First-principles data

Crystal, Space group, System, Method, Remark, Result
CoAl, Pm-3m, "under a constant hydrostatic pressure of 4 GPa, in shear on (110) along [001], other stresses relaxed, stress and strain counted from the hydrostatic state", r2SCAN, "run without spin, though a magnetic state lies lower at the highest stress", τ_true at shear strain γ = 21% 26.0 GPa; τ_true at shear strain γ = 24.5% 27.4 GPa; τ_true at shear strain γ = 28% 27.9 GPa; τ_true at shear strain γ = 31.5% 27.5 GPa; τ_true at shear strain γ = 35% 26.6 GPa
amorphous In-Zn oxide (In:Zn = 1:1), -, "In atom (bonded to 5 O at 2.04 to 2.33 Å), defect-free, quenched sample 7", r2SCAN, "such values missed their lab check, which had only other elements; a learned potential made the glass", ¹¹⁵In NMR quadrupolar coupling parameter C_Q 237 MHz; electric field gradient asymmetry parameter 0.57
"initially bare amorphous HfO2, then modified (O replaced by 2 Br: 0.8 per nm²)", -, "recoil ejection of Br from the surface, kick along the outward normal to the Br atom, which has 2 Br-Hf bonds to the surface and lies 0.40 Å below the highest atom, 1.19 nm² cell at 0 K, one trajectory after a recoil of 6.696 eV", r²SCAN molecular dynamics, the fragment may still share charge with the slab where its flight was stopped; a learned potential made the glass, perpendicular kinetic energy E⊥ of Br at 14.34 fs 6.05 eV; perpendicular kinetic energy E⊥ of Br at 26.45 fs 5.21 eV; perpendicular kinetic energy E⊥ of Br at 42.26 fs 4.26 eV; perpendicular kinetic energy E⊥ of Br at 59.65 fs 3.47 eV; perpendicular kinetic energy E⊥ of Br at 77.65 fs 2.86 eV; perpendicular kinetic energy E⊥ of Br at 95.65 fs 2.41 eV
α-cristobalite SiO2(101) with 4.9 single silanols per nm², -, "etch step (*NH)2(*O)SiF + HF(g) + NH3(g) → (*NH)(*O)SiF2···*NH2 + NH3(g) (HF adding across the Si-N back bond, with NH3 as the proton's relay; NH in place of two of the site's O neighbours), 1.63 nm² cell", RPBE//r²SCAN+rVV10, not checked against measurements; a proton is already shared or passed in the adsorbed state, co-adsorption energy of both molecules before reaction (negative if bound) -0.79 eV